DFT results

r2SCAN+rVV10 shifted to the HSE06 gap gives MoO(AsF6)F3 (space group P21/c) a refractive index along the b axis at 589 nm of 1.58, a n at 589 nm along the indicatrix axis 8° from the crystallographic c axis of 1.59 and a refractive index n for 589 nm light polarised nearly normal to the b–c plane of 1.64.